Simulation summary

| formula | symmetry | functional | heat of formation [eV per atom] |
|---|---|---|---|
| Cu4Mo | No. 139 | PET-MAD-S 1.6 (machine-learned potential) | 0.13 |